Computed values

KAsS₃ in P2₁, neutral potassium vacancy (VK), relative to the pure elements, supercell of 30 atoms
functional: SG4
formation energy: 3.34 eV

Ca₆MgGa in I4/mmm, neutral native calcium interstitial (Caᵢ), relative to the pure elements, supercell of 32 atoms
functional: BEEF-vdW
remark: doubtful: it includes the strain energy of another functional's geometry
formation energy: 1.19 eV